Relaxed structures from a DFT study of Al substituting for Ti at the Σ3 (112)[1-10] symmetric tilt grain boundary in rock-salt TiN

They can include metastable forms and reference structures, such as a clean host or a free molecule. Learned potentials proposed many of the starting structures, and made any amorphous part.

A periodic cell (AlN64Ti63), relaxed in r2SCAN:
128
Lattice="0 8.4644 8.4644 8.4644 0 8.4644 8.4644 8.4644 0" pbc="T T T"
Ti 2.122 2.122 0
Ti 4.231 4.232 0.001
Al 8.463 8.464 0.001
N 8.463 8.464 2.046
N 2.116 2.118 2.118
Ti 4.228 2.115 2.114
N 4.23 4.232 2.116
Ti 6.35 4.236 2.114
N 6.345 6.347 2.118
Ti 8.464 6.343 2.121
Ti 6.34 8.464 2.123
Ti 10.586 8.464 2.124
N 4.231 2.116 4.233
Ti 6.351 2.114 4.236
N 2.114 4.232 4.233
Ti 4.23 4.232 4.232
N 6.347 4.232 4.233
Ti 8.463 4.232 4.232
N 4.231 6.349 4.232
Ti 6.351 6.351 4.23
N 8.463 6.353 4.23
Ti 10.575 6.351 4.229
Ti 4.231 8.464 4.233
N 6.351 8.464 4.23
Ti 8.464 8.464 4.241
N 10.575 8.464 4.23
Ti 12.695 8.464 4.233
Ti 6.351 10.578 4.231
N 8.463 10.576 4.23
Ti 10.574 10.578 4.229
Ti 8.463 12.697 4.233
Ti 6.34 0 6.341
N 6.345 2.118 6.347
Ti 8.462 2.122 6.344
N 4.231 4.232 6.349
N 2.116 6.346 6.347
N 6.345 6.346 6.347
Ti 8.464 6.343 6.345
N 10.581 6.347 6.347
Ti 2.121 8.465 6.342
Ti 6.343 8.464 6.344
Ti 10.583 8.465 6.343
N 6.345 10.582 6.347
Ti 8.462 10.585 6.345
N 10.581 10.582 6.347
Ti 8.463 14.808 6.345
Ti 6.35 4.23 6.351
N 8.463 4.23 6.353
Ti 10.575 4.228 6.351
Ti 12.698 6.35 6.352
Ti 4.227 6.351 6.351
N 4.228 8.464 6.353
N 8.463 8.464 6.351
N 12.697 8.464 6.353
Ti 4.229 10.578 6.352
Ti 12.699 10.578 6.351
Ti 6.351 12.699 6.351
N 8.463 12.699 6.353
Ti 10.576 12.699 6.351
N 8.463 2.047 8.465
N 6.352 4.23 8.465
Ti 8.463 4.241 8.464
N 10.574 4.23 8.465
Ti 2.123 6.342 8.466
Ti 6.34 6.345 8.464
Ti 10.585 6.345 8.465
Ti 14.804 6.342 8.465
N 4.228 6.352 8.465
N 8.463 6.35 8.465
N 12.698 6.353 8.465
N 2.041 8.464 8.465
Ti 4.241 8.464 8.465
N 6.35 8.464 8.465
Ti 8.463 8.464 8.465
N 10.576 8.464 8.465
Ti 12.685 8.464 8.464
N 14.885 8.464 8.465
N 4.228 10.576 8.465
Ti 6.341 10.584 8.464
N 8.463 10.578 8.465
Ti 10.586 10.584 8.465
N 12.697 10.576 8.465
Ti 14.802 10.586 8.464
N 6.352 12.699 8.465
Ti 8.463 12.687 8.466
N 10.574 12.699 8.464
Ti 12.695 12.697 8.465
N 8.463 14.882 8.465
Ti 8.463 2.121 10.585
Ti 6.35 4.23 10.579
N 8.463 4.229 10.577
Ti 10.575 4.229 10.578
N 6.345 6.346 10.583
Ti 8.464 6.344 10.585
N 10.581 6.346 10.582
Ti 4.227 6.35 10.579
Ti 12.697 6.35 10.578
N 4.229 8.465 10.577
Ti 6.342 8.463 10.587
N 8.463 8.464 10.578
Ti 10.583 8.464 10.586
N 12.697 8.464 10.577
N 6.345 10.582 10.583
Ti 8.462 10.585 10.585
N 10.581 10.582 10.583
Ti 12.699 10.578 10.579
N 14.81 10.582 10.582
N 8.463 12.699 10.577
Ti 10.576 12.699 10.578
N 12.695 12.696 10.581
N 10.581 14.811 10.583
Ti 6.351 6.351 12.7
N 8.463 6.352 12.7
Ti 10.575 6.351 12.699
N 6.351 8.464 12.7
Ti 8.462 8.464 12.688
N 10.575 8.464 12.7
N 8.463 10.576 12.699
Ti 10.575 10.578 12.7
N 12.695 10.58 12.697
N 10.579 12.696 12.697
Ti 12.696 12.696 12.697
N 14.811 12.696 12.697
N 12.695 14.813 12.697
N 10.581 10.582 14.812
N 12.695 12.697 14.813
N 14.809 14.811 14.812
N 8.463 8.464 14.884

A periodic cell (AlN120Ti119), relaxed in r2SCAN with the first 40 atoms held:
240
Lattice="5.9852 7.3304 0 -5.9852 7.3304 0 0 0 26.7566" pbc="T T T"
Ti -2.244 3.867 0
Ti 0.748 3.867 0
N -5.237 7.582 0
N -2.244 7.582 0
N 0.748 7.582 0
N 3.741 7.582 0
Ti -2.244 11.197 0
Ti 0.748 11.197 0
N -3.741 4.885 1.202
N -0.748 4.885 1.202
N 2.244 4.885 1.202
N -0.748 12.215 1.202
Ti -0.748 1.259 1.251
Ti -3.741 8.589 1.251
Ti -0.748 8.589 1.251
Ti 2.244 8.589 1.251
Ti -2.244 6.134 1.818
Ti 0.748 6.134 1.818
Ti 3.741 6.134 1.818
Ti 0.748 13.464 1.818
N 0.748 2.503 1.904
N -2.244 9.833 1.904
N 0.748 9.833 1.904
N 3.741 9.833 1.904
N 0.748 2.503 24.853
Ti -2.244 6.134 24.939
Ti 0.748 6.134 24.939
Ti 3.741 6.134 24.939
N -2.244 9.833 24.853
N 0.748 9.833 24.853
N 3.741 9.833 24.853
Ti 0.748 13.464 24.939
Ti -0.748 1.259 25.505
Ti -3.741 8.589 25.505
Ti -0.748 8.589 25.505
Ti 2.244 8.589 25.505
N -3.741 4.885 25.555
N -0.748 4.885 25.555
N 2.244 4.885 25.555
N -0.748 12.215 25.555
Ti -0.747 3.674 2.786
Ti 2.245 3.674 2.786
N -3.742 7.318 2.798
N -0.748 7.318 2.799
N 2.244 7.316 2.8
N 5.237 7.316 2.8
Ti -0.747 11.004 2.786
Ti 2.246 11.005 2.785
N -2.245 4.911 3.649
N 0.748 4.91 3.649
N 0.748 12.241 3.649
Ti 0.746 1.229 3.695
N 3.741 4.91 3.65
Ti -2.245 8.559 3.698
Ti 0.75 8.559 3.696
Ti 3.741 8.555 3.697
Ti -3.741 6.127 4.492
Ti -0.748 6.127 4.492
Ti 2.245 6.126 4.497
N -3.742 9.783 4.547
N -0.749 9.783 4.547
N 2.244 9.782 4.55
Ti -0.749 13.457 4.496
N -0.749 2.452 4.55
Ti -2.245 3.666 5.41
Ti 0.753 3.668 5.416
N -5.237 7.331 5.402
N -2.245 7.332 5.402
N 0.747 7.33 5.403
N 3.741 7.33 5.404
Ti -2.244 10.998 5.417
Ti 0.744 10.998 5.417
N -3.74 4.897 6.24
N -0.75 4.897 6.24
N 2.246 4.898 6.247
N -0.751 12.229 6.247
Ti -0.748 1.233 6.267
Ti -3.743 8.57 6.259
Ti -0.745 8.569 6.259
Ti 2.244 8.563 6.267
N 0.748 2.435 7.14
Ti -2.247 6.102 7.123
Ti 0.745 6.099 7.121
Ti 3.739 6.098 7.114
N -2.245 9.764 7.136
N 0.746 9.765 7.14
N 3.74 9.768 7.14
Ti 0.747 13.428 7.12
Ti -0.746 3.667 7.961
Ti 2.241 3.665 7.967
N -3.744 7.337 7.977
N -0.749 7.337 7.977
N 2.247 7.329 7.978
N 5.232 7.33 7.978
Ti -0.749 10.995 7.969
Ti 2.238 10.997 7.96
N -2.246 4.882 8.831
N 0.742 4.88 8.829
N 0.752 12.211 8.829
Ti 0.748 1.202 8.882
N 3.739 4.835 8.898
Ti -2.246 8.529 8.88
Ti 0.746 8.532 8.882
Ti 3.739 8.537 8.895
N -0.745 2.423 9.726
Ti -3.749 6.11 9.685
Ti -0.743 6.109 9.684
Ti 2.236 6.109 9.678
N -3.709 9.785 9.736
N -0.782 9.784 9.737
N 2.238 9.753 9.726
Ti -0.743 13.44 9.678
Ti -2.247 3.66 10.595
Ti 0.734 3.658 10.591
N -5.234 7.35 10.581
N -2.246 7.348 10.579
N 0.743 7.349 10.581
N 3.739 7.344 10.578
Al -2.247 10.967 10.59
Ti 0.757 10.989 10.592
N 2.276 4.81 11.428
N -0.783 12.14 11.428
N -3.747 4.831 11.473
N -0.745 4.83 11.474
Ti -0.746 1.191 11.56
Ti -3.735 8.542 11.561
Ti -0.757 8.543 11.56
Ti 2.239 8.521 11.56
Ti -2.246 6.073 12.124
Ti 0.741 6.076 12.126
Ti 3.739 6.069 12.115
N -2.246 9.829 12.131
Ti 0.752 13.407 12.126
N 0.748 2.449 12.177
N 0.746 9.78 12.177
N 3.74 9.775 12.173
Ti -0.746 3.463 13.376
Ti 2.248 3.467 13.376
N -3.744 7.087 13.376
N -0.748 7.088 13.376
N 2.244 7.068 13.363
N 5.235 7.068 13.362
Ti -0.755 10.798 13.377
Ti 2.24 10.793 13.376
N 0.748 2.445 14.578
Ti -2.245 6.07 14.627
Ti 0.748 6.071 14.624
Ti 3.74 6.072 14.622
N -2.245 9.773 14.567
N 0.747 9.776 14.578
N 3.74 9.777 14.578
Ti 0.747 13.402 14.624
Ti -0.75 1.202 15.203
Ti -3.742 8.526 15.187
Ti -0.751 8.525 15.186
Ti 2.243 8.532 15.203
N -3.743 4.828 15.28
N -0.749 4.828 15.28
N 2.244 4.828 15.279
N -0.751 12.158 15.28
Ti -2.248 3.659 16.158
Ti 0.747 3.656 16.159
N -5.238 7.344 16.173
N -2.246 7.344 16.172
N 0.746 7.343 16.173
N 3.739 7.343 16.172
Ti -2.247 10.985 16.157
Ti 0.744 10.987 16.159
N -0.749 2.42 17.023
N 2.243 9.75 17.024
N -3.741 9.751 17.024
N -0.75 9.751 17.024
Ti -3.744 6.103 17.072
Ti -0.749 6.103 17.072
Ti 2.244 6.102 17.071
Ti -0.752 13.433 17.071
Ti 0.748 1.201 17.868
N -2.246 4.878 17.923
N 0.747 4.878 17.923
N 3.74 4.878 17.923
Ti -2.246 8.532 17.866
Ti 0.745 8.531 17.868
Ti 3.739 8.53 17.868
N 0.747 12.209 17.923
Ti -0.75 3.663 18.79
Ti 2.243 3.665 18.79
N -3.742 7.331 18.778
N -0.75 7.33 18.778
N 2.243 7.33 18.778
N 5.236 7.33 18.778
Ti -0.751 10.995 18.79
Ti 2.242 10.994 18.79
N 0.748 2.434 19.616
Ti -2.247 6.096 19.636
Ti 0.746 6.095 19.636
Ti 3.739 6.095 19.637
N -2.245 9.765 19.616
N 0.747 9.764 19.616
N 3.74 9.764 19.617
Ti 0.746 13.425 19.636
Ti -0.748 1.235 20.494
N -3.741 4.895 20.514
N -0.749 4.895 20.514
N 2.244 4.896 20.515
Ti -3.74 8.565 20.494
Ti -0.747 8.565 20.494
Ti 2.245 8.565 20.494
N -0.749 12.226 20.515
Ti -2.244 3.666 21.341
Ti 0.749 3.665 21.341
Ti -2.244 10.996 21.341
Ti 0.748 10.996 21.341
N -5.238 7.33 21.353
N -2.245 7.33 21.353
N 0.748 7.33 21.353
N 3.74 7.33 21.353
N -0.749 2.452 22.208
N -3.741 9.782 22.208
N -0.749 9.782 22.208
N 2.244 9.782 22.208
Ti -3.741 6.128 22.264
Ti -0.748 6.128 22.264
Ti 2.244 6.128 22.264
Ti -0.748 13.458 22.264
Ti 0.749 1.227 23.06
N -2.245 4.91 23.107
N 0.748 4.91 23.107
N 3.741 4.91 23.107
Ti -2.244 8.558 23.059
Ti 0.749 8.558 23.059
Ti 3.741 8.558 23.059
N 0.748 12.24 23.107
Ti -0.747 3.674 23.972
Ti 2.246 3.674 23.973
N -3.741 7.317 23.958
N -0.748 7.317 23.958
N 2.244 7.317 23.958
N 5.237 7.317 23.958
Ti -0.747 11.004 23.972
Ti 2.246 11.005 23.972

A periodic cell (AlN120Ti119), relaxed in r2SCAN with the first 40 atoms held:
240
Lattice="5.9852 7.3304 0 -5.9852 7.3304 0 0 0 26.7566" pbc="T T T"
Ti -2.244 3.867 0
Ti 0.748 3.867 0
N -5.237 7.582 0
N -2.244 7.582 0
N 0.748 7.582 0
N 3.741 7.582 0
Ti -2.244 11.197 0
Ti 0.748 11.197 0
N -3.741 4.885 1.202
N -0.748 4.885 1.202
N 2.244 4.885 1.202
N -0.748 12.215 1.202
Ti -0.748 1.259 1.251
Ti -3.741 8.589 1.251
Ti -0.748 8.589 1.251
Ti 2.244 8.589 1.251
Ti -2.244 6.134 1.818
Ti 0.748 6.134 1.818
Ti 3.741 6.134 1.818
Ti 0.748 13.464 1.818
N 0.748 2.503 1.904
N -2.244 9.833 1.904
N 0.748 9.833 1.904
N 3.741 9.833 1.904
N 0.748 2.503 24.853
Ti -2.244 6.134 24.939
Ti 0.748 6.134 24.939
Ti 3.741 6.134 24.939
N -2.244 9.833 24.853
N 0.748 9.833 24.853
N 3.741 9.833 24.853
Ti 0.748 13.464 24.939
Ti -0.748 1.259 25.505
Ti -3.741 8.589 25.505
Ti -0.748 8.589 25.505
Ti 2.244 8.589 25.505
N -3.741 4.885 25.555
N -0.748 4.885 25.555
N 2.244 4.885 25.555
N -0.748 12.215 25.555
Ti -0.748 3.674 2.783
Ti 2.246 3.673 2.784
N -3.741 7.316 2.798
N -0.748 7.316 2.798
N 2.245 7.317 2.799
N 5.236 7.317 2.799
Ti -0.748 11.003 2.785
Ti 2.246 11.005 2.783
N 0.748 4.909 3.65
N 3.741 4.909 3.65
N 0.748 12.239 3.65
Ti 0.749 1.228 3.697
N -2.245 4.904 3.655
Ti -2.245 8.555 3.7
Ti 0.749 8.558 3.698
Ti 3.742 8.56 3.693
Ti -3.74 6.129 4.49
Ti -0.749 6.128 4.491
Ti 2.246 6.131 4.492
N -3.741 9.781 4.549
N -0.748 9.781 4.548
Ti -0.749 13.462 4.492
N -0.748 2.448 4.553
N 2.243 9.778 4.553
Ti -2.244 3.653 5.427
Ti 0.749 3.666 5.41
N -5.236 7.327 5.402
N -2.244 7.329 5.405
N 0.747 7.327 5.402
N 3.741 7.327 5.404
Ti -2.244 10.994 5.416
Ti 0.749 10.997 5.411
N -3.739 4.893 6.243
N -0.75 4.893 6.243
N 2.242 4.894 6.24
N -0.747 12.224 6.24
Ti -0.749 1.218 6.272
Ti 2.247 8.548 6.273
Ti -3.744 8.563 6.261
Ti -0.744 8.563 6.26
N 0.748 2.431 7.139
Ti -2.247 6.096 7.119
Ti 0.746 6.092 7.12
Ti 3.739 6.087 7.128
N -2.245 9.762 7.138
N 0.747 9.762 7.139
N 3.74 9.765 7.14
Ti 0.747 13.421 7.12
Ti -0.743 3.659 7.972
Ti 2.245 3.667 7.97
N -3.741 7.327 7.976
N -0.75 7.327 7.976
N 2.247 7.329 7.988
N 5.233 7.329 7.988
Ti -0.75 10.997 7.97
Ti 2.236 10.99 7.972
N -2.245 4.873 8.831
N 0.748 4.875 8.836
N 3.741 4.874 8.833
N 0.747 12.206 8.837
Ti 0.755 1.195 8.9
Ti -2.244 8.532 8.888
Ti 0.741 8.525 8.899
Ti 3.74 8.562 8.866
N -0.754 2.405 9.738
Ti -3.746 6.099 9.682
Ti -0.746 6.099 9.683
Ti 2.24 6.096 9.668
N 2.249 9.735 9.738
N -3.743 9.753 9.735
N -0.747 9.753 9.735
Ti -0.746 13.426 9.669
Ti -2.246 3.648 10.605
Ti 0.727 3.636 10.583
N -5.238 7.34 10.586
N -2.245 7.345 10.58
N 0.748 7.34 10.586
Ti -2.247 10.975 10.575
Ti 0.765 10.966 10.583
N 3.74 7.271 10.659
N -3.741 4.817 11.474
N -0.75 4.817 11.474
N 2.267 4.86 11.467
N -0.772 12.19 11.467
Ti -0.737 1.179 11.592
Ti -3.739 8.529 11.574
Ti -0.752 8.529 11.574
Ti 2.231 8.51 11.592
Ti -2.245 6.069 12.122
Ti 0.728 6.061 12.113
Ti 0.767 13.392 12.113
N 0.744 2.443 12.179
Al 3.74 6.026 12.15
N -2.244 9.788 12.18
N 0.752 9.773 12.179
N 3.741 9.763 12.18
N 2.265 7.061 13.322
N 5.215 7.061 13.321
Ti -0.749 3.467 13.378
Ti 2.25 3.484 13.385
N -3.745 7.09 13.368
N -0.745 7.089 13.368
Ti -0.755 10.814 13.385
Ti 2.245 10.797 13.378
N 0.752 2.458 14.576
Ti -2.244 6.082 14.624
Ti 0.758 6.084 14.615
Ti 3.741 6.096 14.622
N -2.244 9.787 14.581
N 0.744 9.789 14.576
N 3.741 9.792 14.58
Ti 0.739 13.415 14.615
Ti -0.754 1.22 15.212
Ti -3.744 8.539 15.191
Ti -0.748 8.539 15.192
Ti 2.248 8.55 15.212
N -3.745 4.844 15.276
N -0.745 4.844 15.276
N 2.248 4.84 15.265
N -0.753 12.171 15.266
Ti -2.247 3.674 16.159
Ti 0.747 3.67 16.155
N -5.238 7.355 16.168
N -2.245 7.355 16.17
N 0.747 7.355 16.169
N 3.74 7.355 16.171
Ti -2.247 11 16.16
Ti 0.744 11.001 16.155
N -0.748 2.433 17.023
N -3.741 9.761 17.023
N -0.749 9.761 17.023
N 2.242 9.763 17.023
Ti -3.744 6.114 17.068
Ti -0.747 6.114 17.069
Ti 2.245 6.112 17.065
Ti -0.752 13.443 17.065
Ti 0.749 1.21 17.866
N -2.245 4.888 17.921
N 0.749 4.888 17.921
N 3.74 4.887 17.923
Ti -2.245 8.541 17.866
Ti 0.746 8.541 17.866
Ti 3.74 8.536 17.864
N 0.747 12.219 17.922
Ti -0.75 3.671 18.788
Ti 2.243 3.673 18.79
N -3.742 7.338 18.776
N -0.749 7.338 18.776
N 2.244 7.338 18.776
N 5.237 7.338 18.776
Ti -0.75 11.003 18.79
Ti 2.243 11.002 18.788
N 0.748 2.441 19.615
Ti -2.246 6.101 19.635
Ti 0.747 6.103 19.636
Ti 3.739 6.101 19.636
N -2.245 9.772 19.615
N 0.747 9.771 19.615
N 3.74 9.771 19.616
Ti 0.746 13.433 19.636
Ti -0.747 1.242 20.494
N -3.741 4.902 20.513
N -0.748 4.902 20.513
N 2.244 4.902 20.514
Ti -3.739 8.57 20.493
Ti -0.747 8.57 20.493
Ti 2.245 8.572 20.494
N -0.749 12.232 20.514
Ti -2.243 3.672 21.342
Ti 0.749 3.67 21.339
Ti -2.244 11.001 21.341
Ti 0.749 11.001 21.339
N -5.238 7.335 21.352
N -2.244 7.335 21.353
N 0.749 7.335 21.352
N 3.741 7.335 21.352
N -0.748 2.456 22.207
N -3.741 9.786 22.207
N -0.748 9.786 22.207
N 2.244 9.786 22.207
Ti -3.74 6.132 22.263
Ti -0.748 6.132 22.263
Ti 2.245 6.132 22.263
Ti -0.748 13.462 22.263
Ti 0.749 1.23 23.059
N -2.245 4.913 23.107
N 0.748 4.912 23.107
N 3.741 4.912 23.107
Ti -2.244 8.561 23.06
Ti 0.749 8.56 23.059
Ti 3.741 8.561 23.059
N 0.748 12.243 23.107
Ti -0.747 3.675 23.971
Ti 2.246 3.675 23.972
N -3.741 7.319 23.958
N -0.748 7.319 23.958
N 2.245 7.318 23.958
N 5.237 7.318 23.958
Ti -0.747 11.005 23.972
Ti 2.246 11.005 23.971

A periodic cell (AlN120Ti119), relaxed in r2SCAN with the first 40 atoms held:
240
Lattice="5.9852 7.3304 0 -5.9852 7.3304 0 0 0 26.7566" pbc="T T T"
Ti -2.244 3.867 0
Ti 0.748 3.867 0
N -5.237 7.582 0
N -2.244 7.582 0
N 0.748 7.582 0
N 3.741 7.582 0
Ti -2.244 11.197 0
Ti 0.748 11.197 0
N -3.741 4.885 1.202
N -0.748 4.885 1.202
N 2.244 4.885 1.202
N -0.748 12.215 1.202
Ti -0.748 1.259 1.251
Ti -3.741 8.589 1.251
Ti -0.748 8.589 1.251
Ti 2.244 8.589 1.251
Ti -2.244 6.134 1.818
Ti 0.748 6.134 1.818
Ti 3.741 6.134 1.818
Ti 0.748 13.464 1.818
N 0.748 2.503 1.904
N -2.244 9.833 1.904
N 0.748 9.833 1.904
N 3.741 9.833 1.904
N 0.748 2.503 24.853
Ti -2.244 6.134 24.939
Ti 0.748 6.134 24.939
Ti 3.741 6.134 24.939
N -2.244 9.833 24.853
N 0.748 9.833 24.853
N 3.741 9.833 24.853
Ti 0.748 13.464 24.939
Ti -0.748 1.259 25.505
Ti -3.741 8.589 25.505
Ti -0.748 8.589 25.505
Ti 2.244 8.589 25.505
N -3.741 4.885 25.555
N -0.748 4.885 25.555
N 2.244 4.885 25.555
N -0.748 12.215 25.555
Ti -0.747 3.674 2.786
Ti 2.245 3.675 2.784
N -3.741 7.318 2.798
N -0.748 7.318 2.799
N 2.244 7.318 2.798
N 5.237 7.318 2.797
Ti -0.747 11.005 2.786
Ti 2.246 11.005 2.784
N -2.245 4.91 3.649
N 0.748 4.91 3.649
N 3.74 4.911 3.649
N 0.748 12.241 3.649
Ti 0.748 1.228 3.698
Ti -2.244 8.559 3.698
Ti 0.749 8.559 3.698
Ti 3.741 8.559 3.698
N -0.749 2.453 4.549
Ti -3.742 6.129 4.49
Ti -0.748 6.128 4.493
Ti 2.245 6.13 4.491
N -3.741 9.781 4.549
N -0.749 9.781 4.548
N 2.244 9.781 4.549
Ti -0.748 13.461 4.489
Ti -2.246 3.666 5.415
Ti 0.751 3.666 5.415
N -5.237 7.331 5.402
N -2.245 7.329 5.404
N 0.749 7.329 5.404
N 3.741 7.331 5.402
Ti -2.243 10.996 5.41
Ti 0.747 10.996 5.409
N -3.74 4.896 6.242
N -0.748 4.895 6.243
N 2.243 4.896 6.242
N -0.749 12.231 6.234
Ti -0.748 1.234 6.261
Ti -3.738 8.563 6.266
Ti -0.748 8.566 6.26
Ti 2.242 8.562 6.266
N 0.747 2.432 7.139
Ti -2.244 6.098 7.125
Ti 0.744 6.098 7.125
Ti 3.734 6.096 7.118
N -2.243 9.769 7.137
N 0.746 9.769 7.138
N 3.74 9.762 7.139
Ti 0.752 13.427 7.118
Ti -0.749 3.665 7.968
Ti 2.241 3.663 7.968
N -3.737 7.331 7.983
N -0.749 7.33 7.975
N 2.239 7.331 7.983
N 5.236 7.329 7.978
Ti -0.75 11.004 7.964
Ti 2.246 10.994 7.968
N -2.247 4.877 8.833
N 0.749 4.877 8.834
N 3.744 4.875 8.829
N 0.744 12.205 8.829
Ti 0.754 1.199 8.889
Ti -2.229 8.533 8.892
Ti 0.73 8.534 8.893
Ti 3.733 8.53 8.889
N -0.749 2.414 9.729
Ti -3.755 6.09 9.673
Ti -0.75 6.099 9.68
Ti 2.256 6.089 9.673
N -3.74 9.747 9.728
N 2.242 9.747 9.728
N -0.749 9.76 9.7
Ti -0.749 13.434 9.683
Ti -2.248 3.652 10.596
Ti 0.748 3.652 10.595
N -5.23 7.339 10.58
N 3.731 7.338 10.58
N -2.192 7.369 10.617
N 0.694 7.369 10.617
Ti -2.236 10.962 10.597
Ti 0.736 10.962 10.598
N -3.749 4.814 11.476
N -0.75 4.818 11.476
N 2.251 4.814 11.476
N -0.749 12.153 11.47
Ti -0.749 1.184 11.559
Ti -3.744 8.533 11.555
Ti 2.245 8.532 11.556
Al -0.749 8.469 11.761
Ti -2.255 6.047 12.115
Ti 0.757 6.047 12.115
Ti 3.739 6.065 12.123
N -2.203 9.733 12.15
N 0.706 9.732 12.15
Ti 0.748 13.396 12.123
N 0.754 2.437 12.176
N 3.734 9.767 12.176
N -0.749 7.113 13.331
Ti -0.749 3.46 13.371
Ti 2.253 3.455 13.389
N -3.743 7.078 13.369
N 2.245 7.078 13.369
N 5.236 7.081 13.37
Ti -0.749 10.805 13.393
Ti 2.235 10.786 13.389
N 0.75 2.452 14.578
Ti -2.249 6.084 14.618
Ti 0.752 6.083 14.618
Ti 3.74 6.081 14.624
N -2.242 9.787 14.575
N 0.745 9.787 14.575
N 3.739 9.782 14.577
Ti 0.749 13.411 14.624
Ti -0.75 1.206 15.197
Ti -3.738 8.537 15.202
Ti -0.749 8.546 15.234
Ti 2.239 8.537 15.201
N -3.739 4.837 15.277
N -0.749 4.842 15.271
N 2.241 4.838 15.277
N -0.749 12.165 15.277
Ti -2.244 3.666 16.157
Ti 0.743 3.666 16.157
N -5.239 7.35 16.173
N -2.247 7.35 16.175
N 0.748 7.35 16.175
N 3.741 7.35 16.173
Ti -2.251 10.999 16.161
Ti 0.75 10.999 16.162
N -0.749 2.427 17.023
N -3.742 9.758 17.025
N -0.749 9.761 17.028
N 2.244 9.758 17.025
Ti -3.739 6.11 17.069
Ti -0.75 6.112 17.069
Ti 2.24 6.11 17.069
Ti -0.749 13.438 17.073
Ti 0.746 1.209 17.868
N -2.244 4.885 17.922
N 0.747 4.885 17.922
N 3.739 4.885 17.924
Ti -2.247 8.536 17.87
Ti 0.749 8.536 17.87
Ti 3.741 8.539 17.868
N 0.749 12.216 17.924
Ti -0.75 3.67 18.789
Ti 2.243 3.67 18.791
N -3.742 7.336 18.779
N -0.749 7.335 18.778
N 2.244 7.335 18.778
N 5.236 7.335 18.778
Ti -0.75 10.998 18.788
Ti 2.242 11 18.791
N 0.748 2.439 19.617
Ti -2.246 6.1 19.638
Ti 0.746 6.1 19.638
Ti 3.739 6.1 19.637
N -2.246 9.769 19.618
N 0.748 9.769 19.618
N 3.74 9.77 19.617
Ti 0.746 13.43 19.637
Ti -0.747 1.238 20.494
N -3.741 4.9 20.515
N -0.748 4.899 20.515
N 2.244 4.9 20.515
Ti -3.741 8.569 20.496
Ti -0.747 8.57 20.496
Ti 2.246 8.569 20.496
N -0.749 12.229 20.514
Ti -2.243 3.669 21.341
Ti 0.748 3.669 21.341
Ti -2.244 11 21.342
Ti 0.749 11 21.342
N -5.237 7.333 21.354
N -2.245 7.333 21.354
N 0.748 7.333 21.354
N 3.741 7.333 21.354
N -0.748 2.454 22.208
N -3.741 9.785 22.208
N -0.748 9.785 22.208
N 2.244 9.785 22.208
Ti -3.74 6.131 22.263
Ti -0.748 6.131 22.264
Ti 2.244 6.13 22.264
Ti -0.748 13.462 22.264
Ti 0.749 1.23 23.06
N -2.245 4.912 23.107
N 0.748 4.912 23.107
N 3.741 4.912 23.108
Ti -2.244 8.56 23.059
Ti 0.749 8.56 23.059
Ti 3.741 8.56 23.06
N 0.748 12.242 23.108
Ti -0.747 3.675 23.973
Ti 2.246 3.675 23.972
N -3.741 7.318 23.958
N -0.748 7.318 23.958
N 2.245 7.318 23.958
N 5.237 7.318 23.958
Ti -0.747 11.005 23.972
Ti 2.246 11.005 23.972
